First-principles data

TaNiP$_2$ (Pnma) by DFT (r2SCAN) → occupied Ta d-band center -3.76 eV